{"formula": "Cr2N", "sg": "Pnnm", "lab value": "Cr2N (hexagonal, P-31m): Young's modulus 313.8 GPa", "xc": "PBE", "shear modulus μ [GPa]": 130.1, "modulus of elasticity [GPa]": 325}